DFT results

## cluster of 6 Co atoms on pristine, unpassivated wurtzite ZnO(10-10), lowest-energy flat-lying configuration
r2SCAN+rVV10 results
remark: the flat form isn't level
minimum Co–Co distance within the cluster: 2.25 Å
closest contact with a surface O atom: 1.85 Å
Σq_Bader over the cluster atoms: 1.18 e
total Hirshfeld spin moment of the cluster: 12.9 Bohr magnetons
adhesion energy of the cluster to the support, without cluster relaxation energy (positive = attractive): 8.02 eV

## IrO2(110)-supported Co_2 cluster (bare support), most stable 3D or vertical isomer
r2SCAN+rVV10 results
remark: the thin slab distorts
minimum Co–Co distance within the cluster: 2.17 Å
closest contact with a surface O atom: 1.88 Å
Σq_Bader over the cluster atoms: 1.01 e
total Hirshfeld spin moment of the cluster: 5.3 Bohr magnetons
adhesion energy of the cluster to the support, without cluster relaxation energy (positive = attractive): 3.86 eV